Computed values

Compound, Space group, Method, Formation energy [eV per atom]
TaSnSSe3, Pm, rVV10, -0.6